[r2SCAN] ordered K0.75Li0.25Si (Pnma): bandgap (r2SCAN, SOC not included) = 1.94 eV
[r2SCAN] Rb3AuSn4 (Pmmn): bandgap (r2SCAN, SOC not included) = 0.79 eV
[r2SCAN] Cs2PdAs2 (Cmcm): bandgap (r2SCAN, SOC not included) = 1.00 eV
[r2SCAN] Sr2MgPuO6 (P21/c): bandgap (r2SCAN, SOC not included) = 1.60 eV
[r2SCAN] ReNaRbH9 (Pnma): bandgap (r2SCAN, SOC not included) = 5.87 eV
[r2SCAN] C8H18BBr2NO2 (P-1): bandgap (r2SCAN, SOC not included) = 4.62 eV
[r2SCAN] CdLiRbS2 (C2/m): bandgap (r2SCAN, SOC not included) = 2.43 eV
[r2SCAN] HgAgSI (Pmma): bandgap (r2SCAN, SOC not included) = 1.70 eV